Calculated properties

When IrCr₂ (Cmcm, no. 63) ((001) biaxial strain, ε = -3%) is calculated with DFT-r2SCAN, the cell volume per atom is 12.2 A^3/atom.

When InAlPAs (Pmm2) (at 3 GPa) is calculated with DFT-PBEsol, the cell volume per atom is 23.1 A^3/atom.

When B7P4Sb3 (R3m) is calculated with DFT-r2SCAN (remark: doubtful: the gap is so narrow that the bands may be inverted), the conduction-band effective mass is 0.36 m0.

When IrBa₃O₆ (C2/m, no. 12) (+2.4% equibiaxial strain in (010), other strain components zero) is calculated with DFT-PBEsol, the mean in-plane stress (negative in compression) is 4.589 GPa.

When C₁₄H₁₂F₄I₂N₂ (P2₁/c, no. 14) is calculated with optB88-vdW, the conduction-band effective mass is 2.81 m0.

We ran PET-OMat-S+D3(BJ) (machine-learned potential) on CCl2Se4 (Pna21) and found that its enthalpy of formation is -0.02 eV atom⁻¹.

We ran DFT-r2SCAN on CoPdSr₂Si₂ (P4̄m2, no. 115) and found that its net magnetization is 0.13 μ_B/atom.

When Nb₃TeI₇ (P3m1, no. 156) (-0.8% uniaxial strain parallel to [112̄0]) is calculated with rev-vdW-DF2, the computed minimum direct band gap is 0.420 eV.

When Al₅GaP₄As₂ (Cm, no. 8) ((001) biaxial strain, ε = -2%) is calculated with HSE06@PBE, the computed electronic band gap is 2.12 eV.

We ran DFT-PBEsol on Zn₂Cd₄MgTe₇ (Imm2, no. 44) (-1% uniaxial strain parallel to [100]) and found that its conduction-band effective mass is 0.08 m0.

We ran DFT-HSE06 on V₂BiRbO₆ (I4̄2m, no. 121) and found that its computed electronic band gap is 0.00 eV.

When GaPd₆Ba₂As (R3̄m, no. 166) (-1.5% uniaxial strain parallel to [0001]) is calculated with DFT-HSE06, the E(ε) − E(0) is 0.951 meV per atom and the axial stress under uniaxial loading (tensile positive) is -0.890 GPa.

When MgTaAg6 (P4/mmm) is calculated with DFT-HSE06, the N(E) within ~0.2 eV of EF is 0.515 states/eV per atom.

When Zn₈Pd₃ (C2/m, no. 12) is calculated with DFT-r2SCAN, the N(E) within ~0.4 eV of EF is 0.248 states/eV per atom.

When Pd₂Nb₃ (I4/mmm, no. 139) is calculated with PBEsol+SOC, the cell volume per atom is 16.1 A^3/atom.

We ran MS1 on Ir₂MgN₆ (Cmmm, no. 65) (in the MgIr₂O₆ lattice) and found that its N(E) within ~0.4 eV of EF is 0.510 states/eV per atom.

When Hf3ZrSe3Te5 (P3m1) is calculated with N12-SX, the N(E) within ~0.4 eV of EF is 0.132 states/eV per atom.

We ran optPBE-vdW on C₈H₄N₂O₂ (P2₁/c, no. 14) (remark: doubtful: it includes the strain energy of another functional's geometry) and found that its enthalpy of formation is -0.18 eV atom⁻¹.

When Au₂TlPO₄ (I4̄2m, no. 121) is calculated with DFT-r2SCAN, the cell volume per atom is 15.0 A^3/atom.

We ran HSE06+D3(BJ) on MoWNbS₆ (P3m1, no. 156) and found that its cell volume per atom is 16.9 A^3/atom.

When Ni₆Fe (R3̄m, no. 166) is calculated with DFT-r2SCAN, the cell volume per atom is 10.7 A^3/atom.

When Au2TaSe (R-3m) is calculated with DFT-PBEsol, the cell volume per atom is 19.9 A^3/atom.

We ran DFT-r2SCAN on LiSb3O4Br2 (Amm2) (-2% biaxial strain in the (100) plane) and found that its hole effective mass mh* harmonically averaged over directions is 0.777 m0, its E(ε) − E(0) is 6.197 meV per atom and its mean in-plane stress (negative in compression) is -2.958 GPa.

When MgPb3Se2Te2 (Cmmm) is calculated with DFT-r2SCAN, the hole effective mass mh* harmonically averaged over directions is 0.126 m0 and the 50th-percentile optical transition energy is 2.966 eV.

We ran r²SCAN+rVV10 on BaSrCaFeO6 (P4/nmm) and found that its net magnetization is 0.40 μ_B/atom.

When CrZr₂Hf₃N₆ (P2/m, no. 10) is calculated with DFT-PBEsol (remark: doubtful), the N(E) within ~0.4 eV of EF is 0.477 states/eV per atom and the spin polarisation of the electronic states near the Fermi level is -6.07 %.

We ran DFT-PBEsol on Ni₂CoTiGe₂ (P4mm, no. 99) (in the TiPdNi₂Ge₂ lattice) and found that its B0 is 126 GPa.

When SnIn₂I₄ (C2/m, no. 12) is calculated with DFT-PBEsol (remark: doubtful), the static k value is 20.4.

We ran r²SCAN+D3(BJ) on Ti₃S₅Te (P31m, no. 157) (in the Hf₃S₅Te lattice) and found that its hole effective mass mh* harmonically averaged over directions is 0.814 m0, its Voigt–Reuss–Hill shear modulus is 16.06 GPa, its E_Hill is 34.59 GPa, its elastic stiffness coefficient c11 is 84.48 GPa and its elastic stiffness coefficient c12 is 6.61 GPa.

When In₂Ag₂Au₇ (C2/m, no. 12) (+0.5% uniaxial strain parallel to [001]) is calculated with DFT-r2SCAN, the unit cell dimension a is 9.127 Å, the b-axis length is 9.823 Å, the c is 5.371 Å, the density ρ is 14.26 g/cc, the average nearest-neighbour interatomic distance is 2.773 Å and the min. Au–1NN distance is 2.739 Å.

When Nb2Ru (I4/mmm) is calculated with PET-OMAD-S (machine-learned potential) (remark: without LO-TO splitting), the highest Γ-point phonon frequency is 242 1/cm.

We ran DFT-PBEsol on Zn₃GeO₄ (P1, no. 1) and found that its enthalpy of formation is -1.30 eV atom⁻¹.